When a (100) slab of Nb₄Rh₁₇Te₄ [Cm] is calculated with r²SCAN (remark: on the Rh side of (100), next to Rh), the dissociation barrier of adsorbed H₂O (r2SCAN) is 1.04 eV, the Ea(H₂O(g) dissociative adsorption, r2SCAN) is 0.75 eV, the dissociative chemisorption energy of H₂O with fragments on neighbouring sites at the r²SCAN level is 0.43 eV and the ETS(H₂O dissociation, r²SCAN) is 0.75 eV.

When a (110) slab of Li₂RhBi [F-43m] is calculated with r²SCAN (remark: on (110), O next to Li, H to Li and Rh), the dissociation barrier of adsorbed H₂O (r2SCAN) is 0.92 eV and the ETS(H₂O dissociation, r²SCAN) is -0.08 eV.

We ran r²SCAN on a (01-18) slab of Zr₄C₃N [R-3m] (remark: on (01−18), O next to Zr, H to C and Zr) and found that its dissociation barrier of adsorbed H₂O (r2SCAN) is 0.23 eV and its ETS(H₂O dissociation, r²SCAN) is -0.53 eV.

When a (111) slab of TaNbBC [Cmcm] is calculated with r²SCAN (remark: on (111), O next to Ta, H to B and Ta), the dissociation barrier of adsorbed H₂O (r2SCAN) is 0.40 eV, the ETS(H₂O dissociation, r²SCAN) is -0.63 eV and the dissociative chemisorption energy of H₂O with fragments on neighbouring sites at the r²SCAN level is -1.95 eV.

When a (001) slab of NdBi₁₅SbOSe₁₀ [Pm] is calculated with r²SCAN (remark: on the Se side of (001), O next to Nd, H to Nd and O), the dissociation barrier of adsorbed H₂O (r2SCAN) is 0.22 eV and the ETS(H₂O dissociation, r²SCAN) is -0.7 eV.

We ran r²SCAN on a (0001) slab of Ta₃Au₂C₂ [R-3m] (remark: on (0001), next to Au) and found that its dissociation barrier of adsorbed H₂O (r2SCAN) is 1.53 eV, its Ea(H₂O(g) dissociative adsorption, r2SCAN) is 1.23 eV, its dissociative chemisorption energy of H₂O with fragments on neighbouring sites at the r²SCAN level is 0.70 eV and its ETS(H₂O dissociation, r²SCAN) is 1.23 eV.

When a (001) slab of NdBi₁₁SbOSe₇ [Cm] is calculated with r²SCAN (remark: on the Se side of (001), O next to Nd, H to Nd and O), the dissociation barrier of adsorbed H₂O (r2SCAN) is 0.23 eV and the ETS(H₂O dissociation, r²SCAN) is -0.71 eV.

We ran r²SCAN on the (0001) surface of Co3RuPd2 [P-3m1] (remark: on the first side of (0001), next to Pd) and found that its dissociation barrier of adsorbed H₂O (r2SCAN) is 1.48 eV, its Ea(H₂O(g) dissociative adsorption, r2SCAN) is 0.99 eV, its dissociative chemisorption energy of H₂O with fragments on neighbouring sites at the r²SCAN level is 0.53 eV and its ETS(H₂O dissociation, r²SCAN) is 0.99 eV.

When a (010) slab of NiPt₆Al₂ [Fmmm] is calculated with r²SCAN (remark: on (010), next to Pt), the dissociation barrier of adsorbed H₂O (r2SCAN) is 1.02 eV, the Ea(H₂O(g) dissociative adsorption, r2SCAN) is 0.67 eV, the dissociative chemisorption energy of H₂O with fragments on neighbouring sites at the r²SCAN level is 0.06 eV and the ETS(H₂O dissociation, r²SCAN) is 0.67 eV.

We ran r²SCAN on a (001) slab of Hf₁₂Re₅Os₄Au₅ [P4/mmm] (remark: on the second side of (001), next to Au) and found that its dissociation barrier of adsorbed H₂O (r2SCAN) is 1.22 eV, its Ea(H₂O(g) dissociative adsorption, r2SCAN) is 0.93 eV, its dissociative chemisorption energy of H₂O with fragments on neighbouring sites at the r²SCAN level is 0.32 eV and its ETS(H₂O dissociation, r²SCAN) is 0.93 eV.

When a (11-3) slab of Ni₄Pt₅ [C2/m] is calculated with r²SCAN (remark: on (11−3), O next to Ni, H to Pt), the dissociation barrier of adsorbed H₂O (r2SCAN) is 0.86 eV, the Ea(H₂O(g) dissociative adsorption, r2SCAN) is 0.20 eV and the ETS(H₂O dissociation, r²SCAN) is 0.2 eV.

When the (113) surface of LiPt8Cu15 [Fmmm] is calculated with r²SCAN (remark: on the LiPt4Cu7 side of (113), O next to Cu and Li, H to Pt), the dissociation barrier of adsorbed H₂O (r2SCAN) is 0.61 eV and the ETS(H₂O dissociation, r²SCAN) is -0.02 eV.